Simulation summary

Compound; Theory; Remark; 0 K thermochemical threshold energy [eV]
the gas-phase ion-pair formation e⁻ + WOCl4(NHMe2) → WCl4(NHMe2)⁺ + O⁻ + e⁻; ωB97M-V//ωB97X-D3(BJ); not checked against measurements; 11.60